First-principles data

compound	space group	system	method	remark	a_iso(²⁷Al) [MHz]	axial part b of the aluminum-27 hyperfine interaction (A∥ = A_iso + 2b) [MHz]
sapphire (Al2O3)	-	calcium–magnesium complex (CaAl–MgAl), charge -1, spin 1/2, about C1 symmetry, nucleus: Al with 6 O at 1.82 to 1.98 Å, 1.92 Å from the atom with the most spin	r2SCAN on HSE06 geometries	the isotropic part lacks core polarization	-14.7	0.61
AlN	-	gallium–hydrogen complex (Ga_Al–H_i), charge 0, spin 1/2, about Cs symmetry, nucleus: Al with 4 N at 1.88 to 1.90 Å, 3.97 Å from the atom with the most spin	HSE06	this charge is never the stable one; the isotropic part lacks core polarization	25.6	2.73
α-quartz GeO2	-	aluminum–vacancy complex (AlGe–VO), charge 0, spin 1/2, about C1 symmetry, nucleus: Al with 4 O at 1.69 to 1.97 Å, part of the defect, 4.35 Å from the atom with the most spin	DD-PBE0 on HSE06 geometries	the isotropic part lacks core polarization	-0.27	0.30
HfO2	Pca21	Al on Hf's site next to Al on Hf's site, charge -1, spin 1/2, about C1 symmetry, nucleus: Al with 5 O at 1.87 to 2.18 Å, part of the defect, 2.73 Å from the atom with the most spin	r2SCAN on HSE06 geometries	this charge is never the stable one; the electron may be partly the host's own; the isotropic part lacks core polarization	-4.74	0.53